Calculated properties

formula; space group; system; theory; remark; result
In1 P1; -; point defect Mn_i; HSE; this charge state isn't settled; distance from the Mn atom to its nearest neighbour, P (charge +2) 2.51 Å
MoSi2; I4/mmm; free-standing 0.78 nm thick (001) film, 6 atomic layers, both faces Si-terminated and cut 1.29 Å above the next Mo layer, with 9.7 H atoms/nm² adsorbed in an ordered layer on the top face; r²SCAN; -; "relaxed interlayer spacing (layers 1 and 2 from the top) 1.328 Å; relaxed interlayer spacing (layers 2 and 3 from the top) 1.261 Å; relaxed interlayer spacing (layers 3 and 4 from the top) 1.278 Å"
gas-phase dissociative ionization e⁻ + SiCl2(NCMe) → SiCl2⁺ + MeCN + 2 e⁻; -; NCMe: acetonitrile; CCSD(T)//ωB97X-D3(BJ); not checked against measurements; thermochemical threshold energy at 0 K 10.01 eV
amorphous TiO2 network; -; reaction Ti-O + H2O → Ti-OH + H-O of one molecule with one Ti-O bond, at one 1.77 Å bond picked as typical, with the attacked Ti bonded to 6 O, and the leaving O to 2 Ti at an angle of 155° to the bond, before the molecule comes; r²SCAN+rVV10; a learned potential made the glass; "Bader charge of the attacked Ti 2.29 e; Bader charge of the leaving O -1.10 e"
α-cristobalite SiO2(101) with 4.9 Si-H per nm²; -; "surface O atom (bonded to 2 Si; 1.5 Å below the surface's top heavy atom; one of 4 alike)"; HSE06 ΔSCF on r²SCAN+rVV10 geometries; its lab check passed, but had no case like this; core-level O 1s binding energy (from the vacuum level, calibrated to one measured line) 537.63 eV
α-Al2O3; R-3c; N on O's site next to N on O's site, charge -1, spin 1/2, about C1 symmetry, nucleus: Al with 5 O at 1.87 to 1.98 Å and 1 N at 1.88 Å, 1.88 Å from the atom with the most spin; DD-PBE0 on HSE06 geometries; -; "quadrupole coupling eQVzz/h of ²⁷Al -6.42 MHz; net spin on the atom (in its Voronoi cell) 0.004 electrons"
a free-standing (101) film of 8 cation layers cut from polar orthorhombic (Pca21) Hf0.5Zr0.5O2; -; polar axis c, Hf and Zr in alternate planes, 1×2 cell, with 1 × (OH⁻ added on the positive face and H⁺ added on the negative face) per 74 Å² cell; r²SCAN+rVV10; "the same calculation in HSE06 missed its lab check; sensitive to the arrangement of H; the k-mesh can miss a band edge"; "ionisation energy (from the bulk band edge, polarization's positive face) 6.18 eV; ionisation energy (from the bulk band edge, polarization's negative face) 6.88 eV"
Ga1 N1; -; (H_i–Vac_Ga) defect complex, in its lowest form at each charge; DD-r²SCAN; not checked against measurements; "relaxation volume (charge -2, Fermi level at the valence band top) 2.3 Å³; relaxation volume (charge -2, Fermi level at the conduction band bottom) -9.8 Å³; slope of the formation energy with tensile biaxial strain in the (001) plane (charge -2, Fermi level at the valence band top) 12 meV/%; slope of the formation energy with tensile strain under uniaxial stress along [100] (charge -2, Fermi level at the valence band top, minimum over orientations) -8 meV/%; slope of the formation energy with tensile strain under uniaxial stress along [100] (charge -2, Fermi level at the valence band top, maximum over orientations) 10 meV/%"
OH–Si(111) with 100% coverage of the atop sites; -; "O atom (in ClMoO2; bonded to Mo; accepting an H bond from O; one of 2 alike) of the adsorbed product of the step O-H* + MoO2Cl2 → O-MoO2Cl* + HCl, coverage 0.87 per nm²"; r²SCAN ΔSCF on r²SCAN+rVV10 geometries; "not checked against measurements; an idealized termination; the product may have lower forms; less sure, as electrons probably drifted into a level that the hole pulls down"; "core-level O 1s binding-energy shift (relative to O bonded to Mo in gaseous MoO2Cl2) -3.01 eV; final-state (screening) part of the O 1s shift (relative to O bonded to Mo in gaseous MoO2Cl2) -2.24 eV"
gaseous [AlMe2(OtBu)]2; -; -; PBE0-D3(BJ); -; "Al-C distance (centre to ligand) 1.961 Å; Al-O distance (centre to ligand) 1.852 Å; intrinsic atomic orbital charge on the central Al 1.18 e; Bader charge on the central Al 2.42 e; distance between the two central atoms 2.819 Å"
t-HfO2 (P42/nmc); -; clamped to the polar phase's (101) plane at -2% biaxial strain, in its own lowest orientation; GGA-PBEsol; the same calculation in r2SCAN+rVV10 missed its lab check; energy relative to the polar Pca21 film 76.3 meV per formula unit
gaseous ZrCl; -; -; PBE0-D3(BJ); "spin-orbit coupling is treated only roughly; a ground state's spin is unsure"; energy of the broken-symmetry doublet relative to the quartet 20.9 kJ/mol
Si0.5Ge0.5(100)-(2×1), with one H on each dimer atom; -; "surface Ge atom (bonded to H, Si and Ge, and to In of the adsorbate; 0.2 Å above the adsorbate-free surface's top heavy atom; one of 2 alike) beside reacted InMe3 (split into CH3In (on Ge) and 2 × CH3 (on Si)), coverage 0.82 per nm²"; PBEsol ΔSCF on r²SCAN+rVV10 geometries; "its lab check passed, but had no case like this; one random arrangement of the alloy; a 3p hole stands in for the 3d one; other products may be lower"; "core-level Ge 3d5/2 binding energy (from the vacuum level of the adsorbate-free surface, calibrated to one measured line) 33.68 eV; core-level Ge 3d5/2 binding-energy shift (relative to the substrate's own line) -0.01 eV"
Si vacancy with added H near the interface of SiO2 on Si(001) (model 3); -; 3.4 Å into the Si from interface 1; HSE; "one site in one model; includes a wider rearrangement of the stack; this method missed its lab check"; transition level above valence band of Si (0/-1) 0.53 eV
bare CoSi2(111), ending in a Si-Co-Si trilayer; -; C atom (bonded to O and 2 C, and to Co of the surface) of intact adsorbed hexafluoroacetylacetone (enol), coverage 0.91 per nm²; RPBE ΔSCF on r²SCAN+rVV10 geometries; not checked against measurements; core-level C 1s binding-energy shift (relative to C bonded to O and 2 C in gaseous Hhfac, 1.23, 1.43 and 1.54 Å from its heavy neighbours, after adding the adsorbate-free surface's work function) -3.31 eV
wurtzite ZnO(0001), hydroxylated (5.6 bridging OH nm⁻²), after HCl uptake of 3.7 nm⁻²; -; 1.08 nm² cell; rev-vdW-DF2//r²SCAN+rVV10; "a rebuilt layer, which a real surface needn't reach; the polar slab has an unscreened field"; shift of the vacuum level from the unmodified surface (against the potential deep in the slab) 2.19 eV